Computed values

Zr6FeBi2 in P-62m / DFT-r2SCAN / ρ 8.44 g/cm^3 / ΔE vs. competing phases -18 meV/atom / cohesive energy of the solid 5.16 eV per atom / DOS(EF) 0.63 per eV per atom